Simulation summary

At the r2SCAN level, LaBa3 (Pm-3m) shows a mean atomic volume of 55.2 A^3/atom.